At the DFT-r2SCAN level, NbCo9Al2 (P4/mmm) shows an electric field gradient Vzz at Nb of 1.22 ×10²¹ V/m², an EFG asymmetry (Nb) of 0.00, an abs(CQ) for Nb of 9.42 MHz, a highest-frequency Nb NQR line of 1.57 MHz, an electric field gradient Vzz at Al of -0.34 ×10²¹ V/m² and an EFG asymmetry (Al) of 0.00. At the DFT-r2SCAN level, Tm2MgGe2 (P4/mbm) shows an electric field gradient Vzz at Mg of -0.33 ×10²¹ V/m², an EFG asymmetry (Mg) of 0.00, an abs(CQ) for Mg of 1.60 MHz, a highest-frequency Mg NQR line of 0.481 MHz, an electric field gradient Vzz at Ge of 9.85 ×10²¹ V/m² and an EFG asymmetry (Ge) of 0.76. According to r²SCAN+U+rVV10, CsIn2VCl6 (P21/c) has an electric field gradient Vzz at Cs of 9.86 ×10²¹ V/m², an EFG asymmetry (Cs) of 0.09, an abs(CQ) for Cs of 0.818 MHz, a highest-frequency Cs NQR line of 0.175 MHz, an electric field gradient Vzz at In of 3.44 ×10²¹ V/m² and an EFG asymmetry (In) of 0.57. At the r²SCAN+rVV10 level, Sr8AsN4 (F-43m) shows an electric field gradient Vzz at As of 0.00 ×10²¹ V/m², an electric field gradient Vzz at N of -0.65 ×10²¹ V/m², an EFG asymmetry (N) of 0.00, an abs(CQ) for N of 0.319 MHz and a highest-frequency N NQR line of 0.240 MHz. At the DFT-r2SCAN level, CsRb2PdF6 (P21/c) shows an electric field gradient Vzz at Cs of -5.12 ×10²¹ V/m², an EFG asymmetry (Cs) of 0.93, an abs(CQ) for Cs of 0.425 MHz, a highest-frequency Cs NQR line of 0.083 MHz, an electric field gradient Vzz at Rb of 4.31 ×10²¹ V/m² and an EFG asymmetry (Rb) of 0.51. At the DFT-r2SCAN level, Sc4AgZn3 (P4/mmm) shows an electric field gradient Vzz at Ag of -1.82 ×10²¹ V/m² and an EFG asymmetry (Ag) of 0.00. At the DFT-r2SCAN level, CsTl2GaF6 (R-3m) shows an electric field gradient Vzz at Cs of -15.3 ×10²¹ V/m², an EFG asymmetry (Cs) of 0.00, an abs(CQ) for Cs of 1.27 MHz, a highest-frequency Cs NQR line of 0.271 MHz, an electric field gradient Vzz at Tl of -1.43 ×10²¹ V/m² and an EFG asymmetry (Tl) of 0.00. At the DFT-r2SCAN level, SrRu2C2 (Fddd) shows an electric field gradient Vzz at Sr of 3.51 ×10²¹ V/m², an EFG asymmetry (Sr) of 0.28, an abs(CQ) for Sr of 25.9 MHz, a highest-frequency Sr NQR line of 4.28 MHz, an electric field gradient Vzz at Ru of 5.67 ×10²¹ V/m² and an EFG asymmetry (Ru) of 0.53. At the DFT-r2SCAN level, Y2Ru2Sn (Immm) shows an electric field gradient Vzz at Y of -6.11 ×10²¹ V/m², an EFG asymmetry (Y) of 0.38, an electric field gradient Vzz at Ru of 1.35 ×10²¹ V/m², an EFG asymmetry (Ru) of 0.63, an abs(CQ) for Ru of 15.0 MHz and a highest-frequency Ru NQR line of 4.23 MHz. At the r²SCAN+rVV10 level, (H3O)HSO4 (P21/c) shows an electric field gradient Vzz at S of 4.25 ×10²¹ V/m², an EFG asymmetry (S) of 0.27, an abs(CQ) for S of 7.13 MHz and a highest-frequency S NQR line of 3.61 MHz. According to DFT-r2SCAN, La15In4Al (P4/mmm) has an electric field gradient Vzz at Al of -0.31 ×10²¹ V/m², an EFG asymmetry (Al) of 0.00, an abs(CQ) for Al of 1.08 MHz and a highest-frequency Al NQR line of 0.325 MHz. At the r²SCAN+rVV10 level, BaSc2Te4 (Pnma) shows an electric field gradient Vzz at Ba of 2.74 ×10²¹ V/m², an EFG asymmetry (Ba) of 0.33, an abs(CQ) for Ba of 15.6 MHz and a highest-frequency Ba NQR line of 7.95 MHz. At the DFT-r2SCAN level, Ti8Si (I4/mmm) shows an electric field gradient Vzz at Si of -0.85 ×10²¹ V/m² and an EFG asymmetry (Si) of 0.00. At the r²SCAN+U level, YCd2NpO6 (R3) shows an electric field gradient Vzz at Y of 1.44 ×10²¹ V/m² and an EFG asymmetry (Y) of 0.00. At the DFT-r2SCAN level, Ba2HgWO6 (C2/m) shows an electric field gradient Vzz at Ba of -4.75 ×10²¹ V/m², an EFG asymmetry (Ba) of 0.79, an abs(CQ) for Ba of 27.1 MHz, a highest-frequency Ba NQR line of 14.9 MHz, an electric field gradient Vzz at W of 1.24 ×10²¹ V/m² and an EFG asymmetry (W) of 0.81. At the DFT-r2SCAN level, AgSb2O6 (C2/m) shows an electric field gradient Vzz at Ag of 16.3 ×10²¹ V/m², an EFG asymmetry (Ag) of 0.02, an electric field gradient Vzz at Sb of 6.62 ×10²¹ V/m², an EFG asymmetry (Sb) of 0.89, an abs(CQ) for Sb of 86.9 MHz and a highest-frequency Sb NQR line of 23.4 MHz. According to DFT-r2SCAN, Ga2Ge2O7 (P21/c) has an electric field gradient Vzz at Ga of -5.93 ×10²¹ V/m², an EFG asymmetry (Ga) of 0.46, an abs(CQ) for Ga of 24.5 MHz, a highest-frequency Ga NQR line of 12.7 MHz, an electric field gradient Vzz at Ge of -6.89 ×10²¹ V/m² and an EFG asymmetry (Ge) of 0.62. According to DFT-r2SCAN, Mn3Co8Si5 (Pm-3m) has an electric field gradient Vzz at Mn of 0.63 ×10²¹ V/m², an EFG asymmetry (Mn) of 0.00, an abs(CQ) for Mn of 4.99 MHz, a highest-frequency Mn NQR line of 1.50 MHz, an electric field gradient Vzz at Co of 1.64 ×10²¹ V/m² and an EFG asymmetry (Co) of 0.00. At the DFT-r2SCAN level, SrCr5Se8 (Cm) shows an electric field gradient Vzz at Sr of -3.79 ×10²¹ V/m², an EFG asymmetry (Sr) of 0.17, an abs(CQ) for Sr of 27.9 MHz and a highest-frequency Sr NQR line of 4.64 MHz. According to r²SCAN+rVV10, LiAl2(OH)6Br (P63/mcm) has an electric field gradient Vzz at Li of 0.056 ×10²¹ V/m², an EFG asymmetry (Li) of 0.00, an abs(CQ) for Li of 0.054 MHz, a highest-frequency Li NQR line of 0.027 MHz, an electric field gradient Vzz at Al of 0.144 ×10²¹ V/m² and an EFG asymmetry (Al) of 0.00. According to r²SCAN+rVV10, KScSiSe4 (P21/m) has an electric field gradient Vzz at K of 0.82 ×10²¹ V/m², an EFG asymmetry (K) of 0.70, an abs(CQ) for K of 1.20 MHz, a highest-frequency K NQR line of 0.648 MHz, an electric field gradient Vzz at Sc of -3.00 ×10²¹ V/m² and an EFG asymmetry (Sc) of 0.87. According to DFT-r2SCAN, LaY2PdPt2Sn3 (Amm2) has an electric field gradient Vzz at La of 5.11 ×10²¹ V/m², an EFG asymmetry (La) of 0.26, an abs(CQ) for La of 25.5 MHz, a highest-frequency La NQR line of 5.42 MHz, an electric field gradient Vzz at Y of 3.49 ×10²¹ V/m² and an EFG asymmetry (Y) of 0.42. According to DFT-r2SCAN, MgCrPd6 (P4/mmm) has an electric field gradient Vzz at Mg of 0.07 ×10²¹ V/m², an EFG asymmetry (Mg) of 0.00, an abs(CQ) for Mg of 0.331 MHz, a highest-frequency Mg NQR line of 0.099 MHz, an electric field gradient Vzz at Cr of 0.61 ×10²¹ V/m² and an EFG asymmetry (Cr) of 0.00. At the DFT-r2SCAN level, CuBe2GaS4 (I-42m) shows an electric field gradient Vzz at Cu of -0.68 ×10²¹ V/m², an EFG asymmetry (Cu) of 0.00, an abs(CQ) for Cu of 3.60 MHz, a highest-frequency Cu NQR line of 1.80 MHz, an electric field gradient Vzz at Be of 0.104 ×10²¹ V/m² and an EFG asymmetry (Be) of 0.00. At the DFT-r2SCAN level, Ti3Ru4Ge (Pmmm) shows an electric field gradient Vzz at Ge of 5.74 ×10²¹ V/m², an EFG asymmetry (Ge) of 0.07, an abs(CQ) for Ge of 27.2 MHz and a highest-frequency Ge NQR line of 4.53 MHz. According to DFT-r2SCAN, SmIrSb (Pnma) has an electric field gradient Vzz at Sb of 6.46 ×10²¹ V/m², an EFG asymmetry (Sb) of 0.21, an abs(CQ) for Sb of 84.8 MHz and a highest-frequency Sb NQR line of 25.2 MHz. At the r²SCAN+rVV10 level, RbTlSe (P21/m) shows an electric field gradient Vzz at Se of -6.84 ×10²¹ V/m² and an EFG asymmetry (Se) of 0.40. According to DFT-r2SCAN, Cr3Se3S (Cm) has an electric field gradient Vzz at S of 2.32 ×10²¹ V/m², an EFG asymmetry (S) of 0.26, an abs(CQ) for S of 3.89 MHz and a highest-frequency S NQR line of 1.96 MHz. According to DFT-r2SCAN, HfTiRuRh (P4mm) has an electric field gradient Vzz at Rh of -1.82 ×10²¹ V/m² and an EFG asymmetry (Rh) of 0.00. According to DFT-r2SCAN, Ti4AlC2P (P-6m2) has an electric field gradient Vzz at Al of -4.62 ×10²¹ V/m², an EFG asymmetry (Al) of 0.00, an abs(CQ) for Al of 16.4 MHz, a highest-frequency Al NQR line of 4.91 MHz, an electric field gradient Vzz at C of 0.27 ×10²¹ V/m² and an EFG asymmetry (C) of 0.00. According to DFT-r2SCAN, BaSn (I41/amd) has an electric field gradient Vzz at Ba of -3.43 ×10²¹ V/m², an EFG asymmetry (Ba) of 0.71, an abs(CQ) for Ba of 19.6 MHz, a highest-frequency Ba NQR line of 10.6 MHz, an electric field gradient Vzz at Sn of -21.8 ×10²¹ V/m² and an EFG asymmetry (Sn) of 0.80. At the DFT-r2SCAN level, LiPd7 (Fm-3m) shows an electric field gradient Vzz at Li of 0.00 ×10²¹ V/m².